Simulation summary

Task: estimate the r2SCAN+rVV10 result for Fe$_6$CoSi (R3m).
Answer: bulk elastic modulus 188 GPa